## bare (110) face of RuAl, surface Ru atom (bonded to 6 Al and 4 Ru, and to O of the adsorbate; level with the adsorbate-free surface's top heavy atom) beside intact adsorbed Ti(OMe)4, areal coverage of 1.00 per square nanometer
r2SCAN on r2SCAN+rVV10 geometries results
Q_Bader of Ru (ground state): -1.50 e
final-state partial charge on Ru from Bader analysis, including the charge of the core hole: -1.39 e

## clean (0001) surface of ruthenium, surface Ru atom (bonded to 9 Ru, and to O of the adsorbate; 0.1 Å above the adsorbate-free surface's top heavy atom) beside intact adsorbed HCOOH, areal coverage of 0.99 per square nanometer
r2SCAN on r2SCAN+rVV10 geometries results
remark: at best metastable, as a reacted form is lower
Q_Bader of Ru (ground state): 0.13 e
final-state partial charge on Ru from Bader analysis, including the charge of the core hole: -0.15 e